Crystal, System, Functional, Remark, ΔE vs. wurtzite (B4) [meV per formula unit]
rs-AlN with 25 cation% Mg and 12.5 cation% V, "relaxed lattice parameters and positions (zero stress), one Al30Mg12V6N48 SQS, no configurational averaging", HSE06 on r2SCAN+rVV10 geometries, the same calculation in r2SCAN+rVV10 missed its lab check, 141.9
"(Li, Hf) co-doped layered hexagonal AlN with 8.33% Li and 16.7% Hf on the cation sites, layers held flat", "relaxed lattice parameters and positions (zero stress), one Al36Hf8Li4N48 SQS, no configurational averaging", LDA, not checked against measurements, 60.9